DFT results

crystal & case & method & remark & core-electron binding energy shift ΔCEBE of In 3d from the In mean in the defect-free film [eV] \\
\hline
low-density amorphous InGaZnO4 (4.75 g/cm³) & In atom (neighbours O at 2.07, 2.10, 2.10 and 2.44 Å; H at 1.80 Å; nearest metal Ga at 3.05 Å; 1.8 Å from the defect) at interstitial H (charge -1; as H on metal; nearest metals In at 1.8 Å, Ga at 3.0 Å, Ga at 3.0 Å, In at 3.0 Å and Zn at 3.1 Å) & r²SCAN ΔSCF & not checked against measurements; a learned potential made the glass; usually not the lowest form at this charge; without the cell's charged background, about 0.2 eV higher per unit of positive charge & -0.53 \\